Calculated properties

gadolinium orthoferrite (R3c, rhombohedral) / r2SCAN+U / largest d<sub>33</sub> over all crystal orientations: 30.2 pC/N / piezoelectric coefficient e<sub>33</sub> along the direction of its maximum: 4.15 C m⁻² / maximum e<sub>31</sub>,f: 1.39 C m⁻² / hydrostatic piezoelectric strain constant: 22.8 pC/N / minimum principal piezoelectric strain coefficient for a field along the polar axis: -3.7 pC/N / maximum shear piezoelectric coefficient: 24.5 pC/N
CaMgMn<sub>2</sub>O<sub>4</sub> (Pc, monoclinic) / DFT-r2SCAN / largest d<sub>33</sub> over all crystal orientations: 31.9 pC/N / piezoelectric coefficient e<sub>33</sub> along the direction of its maximum: 1.39 C m⁻² / maximum e<sub>31</sub>,f: 1.64 C m⁻² / hydrostatic piezoelectric strain constant: 3.3 pC/N / maximum shear piezoelectric coefficient: 38.7 pC/N